Calculated properties

Task: estimate the HSE06 on r²SCAN geometries result for a Zn atom (bonded to 4 O; 3.93 Å from the defect) at an O vacancy (charge 0; the missing O was bonded to 1 Ga and 3 Zn; nearest metals Zn at 1.7 Å, Zn at 1.8 Å, Ga at 1.8 Å, Zn at 2.6 Å and In at 3.4 Å) in non-crystalline InGaZnO4 (remark: such values missed their lab check; a learned potential made the glass).
Answer: ⁶⁷Zn quadrupolar coupling constant C_Q 15.7 MHz